Simulation summary

Q: What does G0W0@ωB97X-D3(BJ)//ωB97X-D3(BJ) give for gaseous SiH2=NH (name: silanimine) (remark: not checked against measurements)?
A: The binding energy of occupied level 6, counted from the highest, with levels of like energy grouped is 25.0 eV.